Compound  Space group  Functional  Hole mass (harmonic mean over directions) [m_e]
Al3As2Sb  I-4m2, #119  DFT (PBE)  0.198